DFT results

Ba5Cd2Sb4O2 (C2/m) by DFT-HSE06 => theoretical minimum direct energy gap 0.47 eV, theoretical SOC-corrected band gap 0.36 eV, theoretical direct band gap with SOC 0.43 eV
orthorhombic Pd3Zn2Si (Cmmm, no. 65) by DFT-r2SCAN => average Bader charge of Pd -0.55 e, average Bader charge of Zn 0.48 e, average Bader charge of Si 0.69 e
orthorhombic La2Pt4In5 (Fmmm, no. 69) by DFT-r2SCAN => Fermi-level DOS including spin-orbit effects 0.34 per eV per atom
monazite-type lanthanum orthoarsenate (P21/c, no. 14) by DFT-r2SCAN => elastic constant C44 43.5 GPa, elastic constant C55 38.6 GPa, elastic constant C66 38.6 GPa, elastic constant C15 1.7 GPa, elastic constant C25 -11.6 GPa, elastic constant C35 -9.5 GPa